{"compound": "NaYO2", "space_group": "P63/mmc", "system": "+2% uniaxial strain along [11-20]", "method": "WC", "theoretical electronic band gap [eV]": 3.78}
{"compound": "SrY₂Se₄", "space_group": "Fd3̄m", "method": "r²SCAN", "theoretical electronic band gap [eV]": 2.63}